DFT results

Task: estimate the r²SCAN+rVV10 result for Li2Ag4PbBr8 (P-3m1).
Answer: net spin moment 0.00 Bohr magnetons per atom

Task: estimate the r²SCAN+rVV10 result for PbPoTe (Fmmm).
Answer: net spin moment 0.00 Bohr magnetons per atom

Task: estimate the DFT-r2SCAN result for Si2ON2 (Aea2).
Answer: net spin moment 0.00 Bohr magnetons per atom

Task: estimate the DFT-r2SCAN result for Cs3CdGaO4 (P212121).
Answer: net spin moment 0.00 Bohr magnetons per atom